At the r²SCAN level, Mn2FeRu in I4/mmm, no. 139 shows a volume of 13.0 Å³/atom.
At the r²SCAN+rVV10 level, PtWCl6 in P-1, no. 2 shows a volume of 23.9 Å³/atom.
At the r²SCAN+rVV10 level, CoAlCrBSe6 in P-1, no. 2 shows a volume of 20.7 Å³/atom.
At the r²SCAN level, Ti3Ni2B6 in Cmmm, no. 65 shows a volume of 9.1 Å³/atom.
At the r²SCAN level, Ba3MgTe4 in P21/m, no. 11 shows a volume of 39.5 Å³/atom.
At the r²SCAN level, Ti2Zn3Si in C2/m, no. 12 shows a volume of 15.1 Å³/atom.
According to r²SCAN, Na2CBr in Immm has a volume of 22.9 Å³/atom.
According to r²SCAN+rVV10, NbVS6 in Pm has a volume of 18.5 Å³/atom.
At the r²SCAN+rVV10 level, PmTaBr8 in P-1, no. 2 shows a volume of 33.3 Å³/atom.
According to r²SCAN+U, CuZnMnGaO4 in I-4, no. 82 has a volume of 12.2 Å³/atom.
According to r²SCAN+rVV10, CaPb2SnTe4 in P4/mmm, no. 123 has a volume of 33.2 Å³/atom.
According to r²SCAN+rVV10, Ti2Ni3Bi3 in Cmcm has a volume of 20.7 Å³/atom.
At the r²SCAN+U level, Y2Mn2O5 in Pbam, no. 55 shows a volume of 12.6 Å³/atom.
At the r²SCAN level, Cu2RuWO6 in I4/mmm, no. 139 shows a volume of 12.3 Å³/atom.
At the r²SCAN+rVV10 level, AcSbS3 in P212121, no. 19 shows a volume of 25.3 Å³/atom.
According to r²SCAN+U+rVV10, BaFe2O3(OH)2·9H2O in P-1, no. 2 has a volume of 8.7 Å³/atom.
According to r²SCAN, Mn2HgCd in P4/mmm has a volume of 18.1 Å³/atom.
At the r²SCAN+rVV10 level, Bi2IrSe5 in P-1, no. 2 shows a volume of 25.2 Å³/atom.
According to r²SCAN, Mg2Ta2O5 in R-3, no. 148 has a volume of 11.2 Å³/atom.
At the r²SCAN level, Ti4MoNi3 in Pmma shows a volume of 14.0 Å³/atom.
At the r²SCAN level, YZnGaO4 in Pnma, no. 62 shows a volume of 12.7 Å³/atom.
At the r²SCAN+rVV10 level, Ni2ZrS4 in P4122 shows a volume of 17.9 Å³/atom.
According to r²SCAN, Ca3Sb in C2/m has a volume of 34.6 Å³/atom.
At the r²SCAN level, ReFe4 in I4/mmm shows a volume of 12.2 Å³/atom.
At the r²SCAN+rVV10 level, VPdCuP2 in Pnma, no. 62 shows a volume of 13.5 Å³/atom.
At the r²SCAN+rVV10 level, NdPd3H4 in P21212, no. 18 shows a volume of 10.8 Å³/atom.
At the r²SCAN level, Sn5Ge4 in P3, no. 143 shows a volume of 29.7 Å³/atom.
According to r²SCAN, PtIn4 in Im-3m has a volume of 25.3 Å³/atom.
At the r²SCAN level, PrCoCH in P42/mmc, no. 131 shows a volume of 12.7 Å³/atom.
According to r²SCAN+rVV10, RuV2O7 in C2/c, no. 15 has a volume of 10.2 Å³/atom.
At the r²SCAN+rVV10 level, CoRhSbAs3 in P-1, no. 2 (no spin) shows a volume of 17.4 Å³/atom.
According to r²SCAN+U, RaLaV2O6 in P4/nmm, no. 129 has a volume of 12.5 Å³/atom.